DFT results

| Compound | Theory | Remark | Molar enthalpy of reaction at 298 K [kJ/mol] |
|---|---|---|---|
| gas-phase reaction Ti(CH3)Cl3 → Ti(CH3)Cl2 + Cl | ωB97M-V//PBE0-D3(BJ) | not checked against measurements | 393.4 |